AgCuSc (#129) | r²SCAN | states at the Fermi level per eV per atom of its element (Sc 3d) 0.52 | states at the Fermi level per eV per atom of its element (Cu 3d) 0.040 | states at the Fermi level per eV per atom of its element (Ag 4d) 0.020
IrSbY2 (#38) | r²SCAN | states at the Fermi level per eV per atom of its element (Y 4d) 0.25 | states at the Fermi level per eV per atom of its element (Ir 5d) 0.33 | states at the Fermi level per eV per atom of its element (Sb 5s) 0.008 | states at the Fermi level per eV per atom of its element (Sb 5p) 0.28
LaSc4 (#87) | r²SCAN | states at the Fermi level per eV per atom of its element (La 5d) 1.39 | states at the Fermi level per eV per atom of its element (La 4f) 0.18 | states at the Fermi level per eV per atom of its element (Sc 3d) 1.28
Ag2AlMg4 (#166) | r²SCAN | states at the Fermi level per eV per atom of its element (Ag 4d) 0.027 | states at the Fermi level per eV per atom of its element (Al 3p) 0.39
V5Cr (Cmmm) | r²SCAN | states at the Fermi level per eV per atom of its element (V 3d) 1.14 | states at the Fermi level per eV per atom of its element (Cr 3d) 0.84
In8N7Sr19 (#225) | r2SCAN+rVV10 | states at the Fermi level per eV per atom of its element (Sr 4d) 0.20 | states at the Fermi level per eV per atom of its element (In 5s) 0.001 | states at the Fermi level per eV per atom of its element (In 5p) 0.23 | states at the Fermi level per eV per atom of its element (N 2p) 0.029
Y6AuSe5 (C2/m) | r²SCAN | states at the Fermi level per eV per atom of its element (Y 4d) 0.47 | states at the Fermi level per eV per atom of its element (Au 5d) 0.063 | states at the Fermi level per eV per atom of its element (Se 4p) 0.060
CrB-type HfAl (Cmcm) | r²SCAN | states at the Fermi level per eV per atom of its element (Hf 5d) 0.79 | states at the Fermi level per eV per atom of its element (Al 3p) 0.16
AgGa8Pd2 (#12) | r²SCAN | states at the Fermi level per eV per atom of its element (Pd 4d) 0.15 | states at the Fermi level per eV per atom of its element (Ag 4d) 0.066 | states at the Fermi level per eV per atom of its element (Ga 4s) 0.085 | states at the Fermi level per eV per atom of its element (Ga 4p) 0.20
AlHfScZn (#99) | r²SCAN | states at the Fermi level per eV per atom of its element (Sc 3d) 0.68 | states at the Fermi level per eV per atom of its element (Hf 5d) 0.46 | states at the Fermi level per eV per atom of its element (Zn 3d) 0.008 | states at the Fermi level per eV per atom of its element (Al 3p) 0.072
Bi2MgSn (#122) | r2SCAN+rVV10 | states at the Fermi level per eV per atom of its element (Sn 5s) 0.00 | states at the Fermi level per eV per atom of its element (Sn 5p) 0.001 | states at the Fermi level per eV per atom of its element (Bi 6s) 0.00 | states at the Fermi level per eV per atom of its element (Bi 6p) 0.004
Ba2Pd2Au15 (R-3m) | r²SCAN | states at the Fermi level per eV per atom of its element (Ba 5d) 0.31 | states at the Fermi level per eV per atom of its element (Pd 4d) 0.24 | states at the Fermi level per eV per atom of its element (Au 5d) 0.078
Ba3Pt4Zn4 (#217) | r²SCAN | states at the Fermi level per eV per atom of its element (Ba 5d) 0.36 | states at the Fermi level per eV per atom of its element (Pt 5d) 0.12 | states at the Fermi level per eV per atom of its element (Zn 3d) 0.007
PtCuZn2 (I4/mmm) | r²SCAN | states at the Fermi level per eV per atom of its element (Pt 5d) 0.21 | states at the Fermi level per eV per atom of its element (Cu 3d) 0.12 | states at the Fermi level per eV per atom of its element (Zn 3d) 0.007
LaSc2Te4 (#63) | r2SCAN+rVV10 | states at the Fermi level per eV per atom of its element (La 5d) 0.33 | states at the Fermi level per eV per atom of its element (La 4f) 0.21 | states at the Fermi level per eV per atom of its element (Sc 3d) 1.14 | states at the Fermi level per eV per atom of its element (Te 5s) 0.003 | states at the Fermi level per eV per atom of its element (Te 5p) 0.048
Cu3Ni2Sr (#63) | r²SCAN | states at the Fermi level per eV per atom of its element (Sr 4d) 0.42 | states at the Fermi level per eV per atom of its element (Ni 3d) 1.09 | states at the Fermi level per eV per atom of its element (Cu 3d) 0.19
AuBi2Rh2 (#127) | r²SCAN | states at the Fermi level per eV per atom of its element (Rh 4d) 0.81 | states at the Fermi level per eV per atom of its element (Au 5d) 0.087 | states at the Fermi level per eV per atom of its element (Bi 6s) 0.14 | states at the Fermi level per eV per atom of its element (Bi 6p) 0.32
Ti5PdZn2 (I4/mmm) | r²SCAN | states at the Fermi level per eV per atom of its element (Ti 3d) 1.14 | states at the Fermi level per eV per atom of its element (Pd 4d) 0.26 | states at the Fermi level per eV per atom of its element (Zn 3d) 0.020
GaIr2SnSr (#129) | r²SCAN | states at the Fermi level per eV per atom of its element (Sr 4d) 0.30 | states at the Fermi level per eV per atom of its element (Ir 5d) 0.37 | states at the Fermi level per eV per atom of its element (Ga 4s) 0.063 | states at the Fermi level per eV per atom of its element (Ga 4p) 0.36 | states at the Fermi level per eV per atom of its element (Sn 5s) 0.061 | states at the Fermi level per eV per atom of its element (Sn 5p) 0.23
CuNi3Zn2 (#123) | r²SCAN | states at the Fermi level per eV per atom of its element (Ni 3d) 0.48 | states at the Fermi level per eV per atom of its element (Cu 3d) 0.11 | states at the Fermi level per eV per atom of its element (Zn 3d) 0.009
CuIrZr2 (#11) | r²SCAN | states at the Fermi level per eV per atom of its element (Zr 4d) 0.69 | states at the Fermi level per eV per atom of its element (Ir 5d) 0.15 | states at the Fermi level per eV per atom of its element (Cu 3d) 0.088
As3Ca2Pt7Sc (#119) | r²SCAN | states at the Fermi level per eV per atom of its element (Ca 3d) 0.13 | states at the Fermi level per eV per atom of its element (Sc 3d) 0.080 | states at the Fermi level per eV per atom of its element (Pt 5d) 0.31 | states at the Fermi level per eV per atom of its element (As 4s) 0.025 | states at the Fermi level per eV per atom of its element (As 4p) 0.31
IrNbTi2 (#225) | r²SCAN | states at the Fermi level per eV per atom of its element (Ti 3d) 0.83 | states at the Fermi level per eV per atom of its element (Nb 4d) 1.61 | states at the Fermi level per eV per atom of its element (Ir 5d) 0.38
Ni5RuTi6 (#12) | r²SCAN | states at the Fermi level per eV per atom of its element (Ti 3d) 0.80 | states at the Fermi level per eV per atom of its element (Ni 3d) 0.48 | states at the Fermi level per eV per atom of its element (Ru 4d) 0.23